* distorted, bare (100) slab of cubic TaN, surface Ta atom (bonded to 5 N, and to O of the adsorbate; 0.6 Å below the adsorbate-free surface's top heavy atom) beside intact adsorbed AlMe2(OiPr), adsorbed at an areal density of 0.65/nm²: r²SCAN on r²SCAN+rVV10 geometries (remark: the thin slab distorts; the surface is metastable, as it has a lower form) Bader effective charge of tantalum in the ground state 1.84 e, atoms-in-molecules (AIM) charge on Ta with the core vacancy present and its charge counted 1.33 e
* Ta_i in amorphous SiO₂, charge +1 e, most stable site in each amorphous cell, cell-averaged: DFT (r2SCAN) (remark: a learned potential made the glass) net Bader charge of Ta 2.20 e, total spin magnetic moment 0.5 Bohr magnetons
* Ru2Al3 (I4/mmm), Ta migration by the vacancy mechanism, on Al's site, paired with a vacancy of Al: DFT (r2SCAN) QB(Ta, TS) from Bader charge analysis 0.76 e, m_Ta at the TS 0 Bohr magnetons, relaxation volume at the saddle point -3.2 Å³, d_min(Ta-Ru) at the TS 2.46 Å, d_min(Ta-Al) at the TS 2.67 Å
* Ni₃Si (Pm3̄m), vacancy-mediated Ta diffusion, replacing nickel, with a nickel-site vacancy as its partner: DFT (r2SCAN) tantalum Bader net charge in the minimum-energy state 1.28 e, m_Ta, lowest-energy state 0 Bohr magnetons, relaxation volume Ω_rel of the lowest-energy state 5.7 Å³, nearest tantalum-nickel separation in the lowest-energy state 2.42 Å, nearest tantalum-silicon separation in the lowest-energy state 2.57 Å
* Al₂O₃(0001) (α phase, clean surface), Ta atom (bonded to 5 F, and to 3 O of the surface) of intact adsorbed TaF5, adsorbed at an areal density of 0.73/nm²: r²SCAN on r²SCAN+rVV10 geometries Bader effective charge of tantalum in the ground state 3.08 e
* clean Ta(110), surface Ta atom (bonded to H and 10 Ta; level with the adsorbate-free surface's top heavy atom; one of 4 alike) beside reacted H2S (split into S (on Ta) and 2 × H (on Ta)), adsorbed at an areal density of 0.81/nm²: r²SCAN on r²SCAN+rVV10 geometries (remark: other products may be lower) Bader effective charge of tantalum in the ground state 0.10 e, atoms-in-molecules (AIM) charge on Ta with the core vacancy present and its charge counted -0.60 e, full span of initial-state Ta 4f7/2 XPS shifts within the set of like atoms (highest − lowest) 0.11 eV
* baddeleyite-type HfO₂, defect pair of Ta on the Hf site and La on the Hf site, charge 0, atom: Ta with 7 O at 1.93 to 2.24 Å, part of the defect: DFT (r2SCAN) ground-state partial charge on tantalum from Bader analysis 2.92 e
* Pd₂Si (P6̄2m), vacancy-mediated Ta diffusion, replacing palladium, with a palladium-site vacancy as its partner: DFT (r2SCAN) QB(Ta, TS) from Bader charge analysis 1.27 e, m_Ta at the TS 0 Bohr magnetons, relaxation volume at the saddle point 4.6 Å³, d_min(Ta-Si) at the TS 2.55 Å, d_min(Ta-Pd) at the TS 2.68 Å
* MoSi₂ (I4/mmm), decohesion at a (001) layer of tantalum atoms substituting for molybdenum, C11b structure, 2.44 Ta per nm² or 1 per 4 primitive cells of the plane, neutral cell, cut between atomic planes 1.33 Å apart, with Si outermost on both sides, with Ta in the crystal before cleaving: DFT (r2SCAN) Ta Bader charge 0.80 e, minimum Ta-Si distance 2.632 Å, out-of-plane expansion at the sheet 0.05 Å